Within r²SCAN+U, Co1 F4 Mn1 [#10] is found to have a cell volume per atom of 12.3 Å^3/atom.

Within r²SCAN+rVV10, MnO(OH) [P21] is found to have a mass density of 3.99 g/cm3, an energy above the convex hull of competing phases of 49 meV atom⁻¹ and an E_coh per atom of 4.58 eV/atom. Experimentally, MnO(OH) (phase not stated) has a density of 4.3 g/cm³.